trigonal Cs$_{3}$As$_{2}$Br$_{9}$ (No. 164) was studied in r²SCAN+rVV10, where its bulk modulus equals 17 GPa.